DFT results

Nb2Fe7 [Fmmm] was studied in PBEsol, where its formation energy equals -0.11 eV per atom. MgBi2O4 [C2/m] was studied in HSE06, where its lattice constant a equals 11.64 Å, its lattice constant b equals 3.267 Å, its lattice constant c equals 6.553 Å, its density equals 8.199 g/cm³, its mean distance to the nearest neighbour equals 2.142 Å and its β of the conventional cell equals 124.6 °. Within PBEsol, ZrSi5N8 [F-43m] (remark: without LO-TO splitting) is found to have a highest zone-center phonon frequency of 1051 cm⁻¹. Within PBEsol, Mn7Ni3 [C2/m] (remark: not the ground state; doubtful) is found to have a density of states within about 0.2 eV of the Fermi level of 0.967 states/eV per atom, a spin polarisation near the Fermi level of 20.85 % and a largest spin moment on one atom of 1.696 μB. Within r2SCAN, Co4FePtNi12 [P-1] (uniaxial [100] strain of -1%) is found to have a volume of 10.9 Å³ per atom. Sr4CrFeO6 [C2/m] (uniaxial [001] strain of -0.8%) was studied in vdW-DF2 (remark: doubtful), where its volume equals 15.5 Å³ per atom. Within HSE06, HfTa2Ge2 [P4/mbm] (-1% uniaxial strain along [110]) is found to have a calculated band gap of 0.00 eV. Within HSE06, Zr4Ti2TaBi [Amm2] is found to have a volume of 21.1 Å³ per atom. Ba4TaNbO9 [P3c1] was studied in MACE-MPA-0 (machine-learned potential), where its elastic constant C44 equals 16.15 GPa, its Poisson's ratio (Hill average) equals 0.350, its longitudinal speed of sound in a polycrystal equals 4.007 km/s, its transverse speed of sound in a polycrystal equals 1.925 km/s and its elastic Debye temperature equals 245.2 K. Zr2Ta5 [I4/mmm] was studied in GAM, where its density of states within about 0.2 eV of the Fermi level equals 1.435 states/eV per atom. Mo3Fe [Pm-3n] (at the lattice parameters of V3Fe) was studied in r²SCAN+rVV10, where its spin polarisation near the Fermi level equals 13.81 % and its largest spin moment on one atom equals 1.977 μB. SrPtCuGa2 [P4/nmm] was studied in AM05 (remark: doubtful), where its density of states within about 0.2 eV of the Fermi level equals 0.501 states/eV per atom. ZrCo6Pt4Si2 [P-6m2] was studied in PBEsol, where its volume equals 13.0 Å³ per atom. Within PBEsol, TiMoGe [Pnma] (at p = 5 GPa) is found to have a calculated band gap of 0.00 eV. Within vdW-DF2, Rb3CrO8 [I-42m] (at the lattice parameters of K3CrO8) is found to have a largest spin moment on one atom of 1.085 μB. CrPt4Cu3 [I4/mmm] was studied in PBEsol, where its net magnetic moment equals 0.33 μB per atom.